gas-phase reaction B(CH3)3 + CH3CH2OH → B(CH3)2(OCH2CH3) + CH4; CCSD(T)//ωB97X-D3(BJ); ΔH_r(T = 298 K): -145.3 kJ/mol